Calculated properties

We ran Meep, on r2SCAN with the gap of HSE06 on Os4Ge3Si [No. 146] and found that its WGP extinction ratio at 365 nm is 47.5 dB and its TM transmittance of the wire-grid polarizer at 365 nm is 58 %.

We ran Meep, on r2SCAN on SrOs2RhIrB4 [No. 3] and found that its WGP extinction ratio at 365 nm is 36.5 dB and its TM transmittance of the wire-grid polarizer at 365 nm is 63 %.

When NiO2 [R-3m] is calculated with Meep, on r2SCAN+U with the gap of HSE06, the WGP extinction ratio at 365 nm is 22.9 dB and the TM transmittance of the wire-grid polarizer at 365 nm is 61 %.

When Hf4Ru7As6 [No. 229] (gap: HSE06, wavelength: 365, period: 100, width: 30, height: 150) is calculated with Meep, on PBEsol, the WGP extinction ratio at 365 nm is 42.6 dB and the TM transmittance of the wire-grid polarizer at 365 nm is 63 %.

When Pb3Se2S [No. 194] is calculated with Meep, on r2SCAN+rVV10 with the gap of HSE06, the WGP extinction ratio at 365 nm is 44.6 dB and the TM transmittance of the wire-grid polarizer at 365 nm is 63 %.

When Sc5Zr4TiCo5Ni5As10 [No. 160] (gap: HSE06, wavelength: 365, period: 100, width: 27, height: 150) is calculated with Meep, on r2SCAN with the gap of HSE06, the WGP extinction ratio at 365 nm is 56.8 dB and the TM transmittance of the wire-grid polarizer at 365 nm is 65 %.

We ran Meep, on r2SCAN+U on Nb6V3O11 [P-3m1] and found that its WGP extinction ratio at 365 nm is 18.6 dB and its TM transmittance of the wire-grid polarizer at 365 nm is 67 %.

We ran Meep, on r2SCAN+D4 on NbGaSi [No. 43] and found that its WGP extinction ratio at 365 nm is 34.5 dB and its TM transmittance of the wire-grid polarizer at 365 nm is 63 %.